{"formula": "Pd3Te2", "sg": "Ibam", "case": "(010) surface, 16.4 Å film", "xc": "HSE12", "computed band gap [eV]": 0.0}
{"formula": "TaNbN2", "sg": "Imm2", "xc": "PBEsol", "formation energy [eV/atom]": -1.3}